Calculated properties

formula  case  theory  remark  energy of the atom in the sixth layer relative to the ninth layer [eV]
adsorbate-free Ge(001)-(2×1)  neutral Al atom on Ge's site, lateral cell area of 1.28 nm²  HSE06-D3(BJ)//r2SCAN+rVV10  r2SCAN+rVV10 missed its lab check; may include the trapping of the dopant's carrier  -0.02
H/Si(001)-(2×1) with ε∥ = −1.5%  neutral C atom on Si's site, lateral cell area of 2.29 nm²  RPBE//r2SCAN+rVV10  r2SCAN+rVV10 missed its lab check  -0.03